- TaTiSi4(010) surface in P21/m, #11, 3.6 Å film: DFT (LDA) (remark: doubtful: it includes the strain energy of another functional's geometry) surface energy 1.97 J/m2
- NiAs-type chromium monotelluride(10-10) surface, 7.0 Å film: DFT (LDA) (remark: doubtful: it includes the strain energy of another functional's geometry) surface energy 0.75 J/m2
- NiPtSi2 in P4mm, #99, neutral v_Si (next to 4 Ni, 2 Pt and 4 Si), 32-atom cell: DFT-PBEsol density of states within about 0.4 eV of the Fermi level 0.200 states/eV per atom
- WK2Br3Cl3 in Fmm2, #42: DFT-PBE volume 30.1 Å³/atom
- Nb2TaC3 in P2/m, #10: r2SCAN+SOC density of states within about 0.4 eV of the Fermi level 0.332 states/eV per atom
- monoclinic aluminum niobate(100) surface, 11.6 Å film: DFT-PBEsol ionization potential 7.72 eV
- TiHfPb2O6 in P4mm, #99: DFT-PBEsol formation energy -2.54 eV/atom
- Ga3PAsSb in P3m1, Sn substituting for Ga (next to 1 As and 3 P), 1 in 12: DFT-PBE lattice constant a 4.178 Å, lattice constant c 10.14 Å, mean distance from the doped site to its 4 nearest neighbours 2.647 Å, change in volume per atom 3.014 %
- TiW2 in Fmmm, (001) surface, 20.0 Å film: DFT-PBE work function 5.16 eV
- CuNbZrLi(010) surface in Pmm2, #25, 19.5 Å film: DFT-PBE surface energy 1.35 J/m2
- BiNaAsBr in R3m, #160: DFT (LDA) hole mass (harmonic mean over directions) 0.410 m_e
- GaIn2Sb3 in P3m1, #156: DFT-PBEsol (remark: doubtful) density of states within about 0.4 eV of the Fermi level 0.057 states/eV per atom
- nickel bromide (NiBr2) in R-3m, #166, free-standing 2D crystal, 1 layer: DFT (LDA) largest spin moment on one atom 1.347 μB
- ordered Ge0.125Si0.875 in P-43m, #215, neutral v_Si (next to 1 Ge and 3 Si), 32-atom cell: DFT-PBEsol (remark: doubtful: the moment doesn't fit the electron count, so bands are partly filled on this k-mesh) net spin moment of the cell 0.511 μB, largest spin moment on one atom 0.041 μB
- zinc tin nitride (ZnSnN2) in Pca21, #29, (100) face, 14.8 Å film: DFT-r2SCAN (remark: doubtful: it includes the strain energy of another functional's geometry) surface energy 1.33 J/m2
- ordered Hf0.25Zr0.75(11-20) surface in P-6m2, #187, 4.8 Å film: DFT-PBEsol mean distance to the nearest neighbour 2.975 Å, distance between the film's outermost nuclei 2.998 Å, shortest distance between two atoms 2.917 Å